Calculated properties

* Ca3PdIn3Sn2 (P-62m), (10-10) surface, 19.6 Å film: HSE06 hybrid DFT workfunction 3.50 eV
* Co2PtNi2 (R-3m), (10-11) surface, 4.4 Å film: r2SCAN+rVV10 workfunction 4.82 eV
* SrCu3 (R-3m, #166), (11-20) surface, 8.3 Å film: vdW-DF-cx workfunction 3.19 eV
* Co5Pt4, slab model of the (110) surface, about 11 Å thick ({100} on the underlying cubic axes), with Cu for the outermost Co: DFT (PBEsol) workfunction 5.25 eV
* CoPd2Al3 (P4/mmm), (110) surface, 6.2 Å film: HSE06 hybrid DFT (remark: doubtful) workfunction 4.85 eV
* Pt4Ni3Ga (I4/mmm, #139), (100) surface, 9.6 Å film: HSE12s (remark: doubtful: the cells may be in different spin or electronic states, so their differences needn't come from the stated change) workfunction 4.67 eV
* Ca2YAu2AgIn3 (Amm2, #38), (010) surface, 20.3 Å film: AM05 workfunction 2.47 eV
* WSnS2Te2 (Cm, #8), nanosheet, 2 layers: HSE06 hybrid DFT (remark: doubtful) workfunction 5.43 eV
* Mg5HfAg4 (P4/mmm), (110) surface, 4.5 Å film: DFT (PBEsol) workfunction 3.72 eV
* Ta3WMo2 (P4/mmm, #123), (110) surface, 4.5 Å film: DFT (PBEsol) workfunction 4.65 eV
* IrRhZnSi (F-43m), (110) surface, 8.4 Å film: r2SCAN meta-GGA workfunction 5.07 eV
* Ag2AsSe3 (Imm2, #44), (010) surface, 12.0 Å film: r2SCAN+SOC (remark: doubtful) workfunction 5.38 eV
* Nb4W3Mo4 (C2/m), (110) surface, 13.3 Å film: HISS workfunction 4.35 eV
* RuPdP (F-43m, #216), (110) surface, 9.8 Å film: SCAN+rVV10 workfunction 4.82 eV
* Ta2WMoC4 (P3m1, #156), (11-20) surface, 4.4 Å film: DFT (PBEsol) workfunction 4.27 eV
* Fe3As (P63/mmc, #194), (0001) surface, 6.3 Å film: BEEF-vdW workfunction 4.68 eV